Calculated properties

1. PdScSi (Pnma): DFT-r2SCAN volume 16.5 Å³/atom